DFT results

r²SCAN gives triclinic Ir2Cu2Zn3 [P-1] a colour CIELAB (L*) of 79, a colour CIELAB (a*) of 0.00, a colour CIELAB (b*) of 0.00 and a colour CIELAB (C*) of 0.00.